First-principles data

formula; symmetry; theory; result
WAlInO6; P-31c, no. 163; DFT (PBEsol); bulk modulus 176 GPa
Rb2PbF2Cl2; I4/mmm; hybrid DFT (HSE06); computed smallest direct gap 4.500 eV